crystal; symmetry; theory; result
monoclinic MnBiCa2O6; P2_1/c, No. 14; DFT (r2SCAN); "density ρ 5.97 g/cc; formation energy with respect to competing phases 70 meV/atom; crystal binding energy relative to isolated atoms 4.93 eV/atom; density of states at the Fermi energy 0.18 per eV per atom"
Ca4MnS5; I-4; r²SCAN+rVV10; "density ρ 2.18 g/cc; formation energy with respect to competing phases 307 meV/atom; crystal binding energy relative to isolated atoms 4.67 eV/atom"
monoclinic Nb2Y2C3; C2/m, No. 12; DFT (r2SCAN); "density ρ 6.04 g/cc; formation energy with respect to competing phases 5 meV/atom; crystal binding energy relative to isolated atoms 6.85 eV/atom; density of states at the Fermi energy 0.42 per eV per atom"
trigonal Tl2AuPd; P-3m1, No. 164; DFT (r2SCAN); "density ρ 12.79 g/cc; formation energy with respect to competing phases 13 meV/atom; crystal binding energy relative to isolated atoms 3.06 eV/atom; density of states at the Fermi energy 0.38 per eV per atom"
monoclinic YSbSe3; P2_1/m, No. 11; r²SCAN+rVV10; "density ρ 5.22 g/cc; formation energy with respect to competing phases 30 meV/atom; crystal binding energy relative to isolated atoms 4.25 eV/atom"
tetragonal Ga2SiTe; I-42d, No. 122; r²SCAN+rVV10; "density ρ 4.81 g/cc; formation energy with respect to competing phases 28 meV/atom; crystal binding energy relative to isolated atoms 3.53 eV/atom"
orthorhombic MgPr2Ge3; Pnma, No. 62; DFT (r2SCAN); "density ρ 5.95 g/cc; formation energy with respect to competing phases 7 meV/atom; density of states at the Fermi energy 0.12 per eV per atom"
Rb2AgScF6; Fm-3m; DFT (r2SCAN); "density ρ 4.24 g/cc; formation energy with respect to competing phases -1 meV/atom; crystal binding energy relative to isolated atoms 4.54 eV/atom"
ZrMnSi2; Immm; DFT-PBEsol; "density ρ 5.92 g/cc; formation energy with respect to competing phases 7 meV/atom; density of states at the Fermi energy 0.53 per eV per atom"
tetragonal ordered Mg0.6Hg0.4Se; I-4m2, No. 119; DFT (r2SCAN); "density ρ 5.25 g/cc; formation energy with respect to competing phases 14 meV/atom; crystal binding energy relative to isolated atoms 2.85 eV/atom"
cubic AlHf3C4; Pm-3m, No. 221; DFT (r2SCAN); "density ρ 10.56 g/cc; formation energy with respect to competing phases 293 meV/atom; crystal binding energy relative to isolated atoms 7.22 eV/atom; density of states at the Fermi energy 0.36 per eV per atom"
orthorhombic HgPm6S4; Cmcm, No. 63; r²SCAN+rVV10; "density ρ 7.15 g/cc; formation energy with respect to competing phases -11 meV/atom; density of states at the Fermi energy 0.44 per eV per atom"